First-principles data

crystal  symmetry  case  theory  remark  result  lab value
silver sulfide  P2_12_12_1  -  r2SCAN meta-GGA  -  total magnetic moment per atom 0.0 Bohr magnetons per atom  -
SmMg4CuAs4  P6_3mc  temperature: 300  Boltzmann equation in PET-OMat, on a structure that the potential relaxed and DFT didn't  -  mean relative phonon linewidth at 300 K (BTE, machine-learning potential) 8.1 %  -
ThCoIn5  P4/mmm  -  r2SCAN meta-GGA  -  ΔH_f -0.3 eV atom⁻¹  -
MgIr2Ga  Fm-3m  -  r2SCAN meta-GGA  -  lowest principal value of ρ_e-ph at 300 K from the r2SCAN functional 2.78 uOhm cm; maximum-to-minimum directional resistivity ratio from the r²SCAN functional 1; r2SCAN electron-phonon resistivity at 77 K in the Ziman approximation 0.49 uOhm cm; temperature coefficient of the phonon-limited resistivity at 300 K in r2SCAN 0.36 % per K; r2SCAN Drude scattering time τ at 300 K 35.4 fs; r2SCAN plasma frequency 7.05 eV  -
thorium triselenide  P2_1/m  -  rev-vdW-DF2  -  volume per atom 29 Å³/atom  -
Na2Zn2AlAs3  P6_3mc  -  GGA-PBE  -  volume per atom 22 Å³/atom  -
ZrTiN2  P4/mmm  -  phonons alone in PBEsol, at 300 K  -  electron λ_mfp(300 K) 3.5 nm  -
Ba2Pt4Sb2S  P-3m1  -  GGA-PBEsol  -  calculated electronic band gap 0.0 eV  -
cubic CsHgCl3  -  -  r2SCAN+rVV10  -  ρ 4.96 g/cm^3; energy relative to competing phases 7 meV/atom; cohesion energy 2.59 eV atom⁻¹; N(E_F) 0.04 per eV per atom  -
Ti3Rh5  Pbam  -  r2SCAN meta-GGA  -  total magnetic moment per atom 0.0 Bohr magnetons per atom  -
ScVGeH  I4/mmm  -  GGA-PBEsol  -  ρ(300 K) 22 uOhm cm  -
TiBeGe  Cmcm  -  a learned potential, on a structure that the potential relaxed and DFT didn't  -  MLIP-relaxed volume (no DFT relaxation) 13.57 Å³/atom; MLIP formation energy (MLIP-relaxed structure, no DFT relaxation) -0.165 eV atom⁻¹; ΔE_MLIP vs. competing phases (MLIP-relaxed, not DFT-relaxed) 283 meV/atom  -
Ra3Ga3NbSi2O14  P321  -  r2SCAN, for one domain at 0 K  -  magnitude of d_33 along [001] 0.0 pC/N  -
IrPS  P2_13  temperature: 300  r2SCAN meta-GGA  -  r2SCAN BTE 4ph share of heat-carrying phonon scattering at T = 300 K 2 %; r2SCAN BTE mean free path Λ_50 at 50% thermal conductivity accumulation at 300 K 250.9 nm  -
copper(II) sulfide  R-3m  -  r2SCAN+rVV10  -  ΔH_f -0.2 eV atom⁻¹  CuS (P63/mmc): formation enthalpy = -53.1 kJ/mol (298 K)
PtZnSi  F-43m  compare: structure  GGA-PBEsol  -  E_g (PBEsol) 0.00 eV  -
SnSb4  R-3m  -  r2SCAN+rVV10  -  volume per atom 29 Å³/atom  -
Mg4ZnTe5  I-4  -  HSE06 hybrid DFT  -  calculated lowest direct bandgap 3.10 eV  -
rubidium peroxide  Immm  -  r2SCAN+rVV10 with independent particles and HSE06's gap, at long wavelengths  -  independent-particle birefringence Δn in the long-wavelength limit 0.122; n(0) (IPA) 1.62  -
Sr2H2IBr  P2_1/m  -  r2SCAN+rVV10  -  volume per atom 24 Å³/atom  -
niobium oxytrichloride  P-42_1m  -  r2SCAN+rVV10  -  lowest optical phonon frequency 26 cm⁻¹; highest optical phonon frequency for q → 0 including the nonanalytic term 869 cm⁻¹  -
CsCu2S2  I4/mmm  -  r2SCAN+rVV10  -  ρ 5.12 g/cm^3; energy relative to competing phases -21 meV/atom; cohesion energy 3.77 eV atom⁻¹; N(E_F) 0.59 per eV per atom  -
NaTi2O3  P-3m1  -  r2SCAN meta-GGA  -  total magnetic moment per atom 0.0 Bohr magnetons per atom  -
(NO2)AgF6  R-3  -  the Bethe-Salpeter equation (on r2SCAN's bands)  -  Bethe-Salpeter binding energy E_b of the first singlet exciton 2.917 eV; energy of the first bright exciton relative to the lowest singlet 1459 meV; total oscillator strength of the lowest bright exciton 0.11 per nm³; polarization-maximized oscillator strength of the lowest bright excitonic transition 0.3 per nm³; ΔE_ST 478.7 meV  -
CaRuBeH6  P3m1  -  r2SCAN meta-GGA  -  ρ 2.74 g/cm^3; energy relative to competing phases 41 meV/atom; cohesion energy 3.30 eV atom⁻¹  -
perovskite cesium calcium chloride  -  -  r2SCAN+rVV10  -  lowest optical phonon frequency 55 cm⁻¹; frequency of the highest phonon mode 330 cm⁻¹  -
Ca2PCl  R-3m  -  r2SCAN+rVV10  -  calculated E_P at the smallest direct gap 1.01 eV  -
InGaS2  Pmn2_1  -  r2SCAN+rVV10  -  static relative permittivity 14  -
sodium tin bromide  R3c  -  an optimally tuned hybrid (PBE-based)  -  tuned short-range exact-exchange mixing parameter 43.6 %; spatial spread of the Wannier orbital on which the hybrid functional is tuned 2.13 Å²  -
Ra3SnS4  R3m  -  r2SCAN with spin-orbit coupling  -  α_R (CBM, r2SCAN) 0.20 eV Å; uniaxial spin fraction at the CB edge (r2SCAN) 50 %; r2SCAN overall share of conduction-band-edge spins along a single axis 50 %; valley splitting at the valence band maximum (r2SCAN) 0.000 meV  -
PrPdCd4  Cmmm  -  r2SCAN meta-GGA  4f moments left out  total magnetic moment per atom 0.0 Bohr magnetons per atom  -
AgBiCdSe3  C2/m  -  r2SCAN+rVV10  -  total magnetic moment per atom 0.0 Bohr magnetons per atom  -